DFT results

* ordered Ba0.5Sr0.5 (P-6m2, #187): DFT (r2SCAN) daylight through a 10 nm film 38 %, width of hyperbolic range 0.00 eV, mean interband ε2 from 800 to 2500 nm 20